Sc₂YInO₆ in R3, +1.5% biaxial strain parallel to (0001)
functional: DFT-r2SCAN
lattice constant a: 5.580 Å
lattice constant c: 14.28 Å
density: 5.039 g/cm³
mean distance to the nearest neighbour: 2.112 Å
shortest distance from Sc to its first shell of neighbours: 2.079 Å
longest distance from Sc to its first shell of neighbours: 2.223 Å

BiMn2ScO6 in R3, -0.8% biaxial strain in the (0001) plane
functional: DFT-PBE
lattice constant a: 5.353 Å
lattice constant c: 14.32 Å
density: 6.449 g/cm³
mean distance to the nearest neighbour: 2.039 Å
shortest distance from Bi to its first shell of neighbours: 2.360 Å
longest distance from Bi to its first shell of neighbours: 2.417 Å

Tl6Sb5Bi in P-4m2
functional: DFT-PBE
lattice constant a: 4.833 Å
lattice constant c: 20.48 Å
density: 7.096 g/cm³
mean distance to the nearest neighbour: 2.952 Å
shortest distance from Tl to its first shell of neighbours: 2.945 Å
longest distance from Tl to its first shell of neighbours: 3.012 Å

Ge₂SiN₄ in Pm
functional: DFT-r2SCAN
lattice constant a: 7.898 Å
lattice constant b: 3.021 Å
lattice constant c: 7.901 Å
density: 4.663 g/cm³
mean distance to the nearest neighbour: 1.782 Å
β of the conventional cell: 119.9 °

Si₅Ge₃Sn₂ in R3m, +1.5% biaxial strain parallel to (0001)
functional: DFT-PBE
lattice constant a: 4.142 Å
lattice constant c: 50.07 Å
density: 3.990 g/cm³
mean distance to the nearest neighbour: 2.472 Å
shortest distance from Sn to its first shell of neighbours: 2.599 Å
longest distance from Sn to its first shell of neighbours: 2.628 Å

Sr₂Pd₅Cd₅ in P-6m2, +1.2% biaxial strain parallel to (0001)
functional: DFT-PBE
lattice constant a: 5.818 Å
lattice constant c: 9.171 Å
density: 7.841 g/cm³
mean distance to the nearest neighbour: 2.888 Å
shortest distance from Pd to its first shell of neighbours: 2.760 Å
longest distance from Pd to its first shell of neighbours: 3.005 Å

t-HfO₂
functional: DFT-PBE
lattice constant a: 3.603 Å
lattice constant c: 5.241 Å
density: 10.28 g/cm³
mean distance to the nearest neighbour: 2.074 Å
shortest distance from O to its first shell of neighbours: 2.074 Å
longest distance from O to its first shell of neighbours: 2.074 Å
lab value: HfO2 (tetragonal, P42/nmc): density 10 g/cm³

Ti₄C₃N in R-3m, +1.5% biaxial strain parallel to (0001)
functional: DFT-PBE
lattice constant a: 3.096 Å
lattice constant c: 29.64 Å
density: 4.890 g/cm³
mean distance to the nearest neighbour: 2.155 Å
shortest distance from Ti to its first shell of neighbours: 2.139 Å
longest distance from Ti to its first shell of neighbours: 2.200 Å